First-principles data

## BaSrGa6AlIn [Imm2]
PBEsol results
calculated band gap: 0.00 eV

## Cu2ZnSnS4 [Ama2, #40], +2.4% uniaxial strain along [100]
LDA (VWN) results
density of states within about 0.4 eV of the Fermi level: 0.303 states/eV per atom

## CaMg2AsSb [P3m1, #156]
optPBE-vdW results
volume: 26.3 Å³ per atom

## VFeIrNi [Pmmm, #47]
MACE-MPA-0 (machine-learned potential) results
shear modulus (Hill average): 130.7 GPa
Young's modulus (Hill average): 331.7 GPa
Poisson's ratio (Hill average): 0.269
longitudinal speed of sound in a polycrystal: 5.881 km/s
transverse speed of sound in a polycrystal: 3.308 km/s
elastic Debye temperature: 473.1 K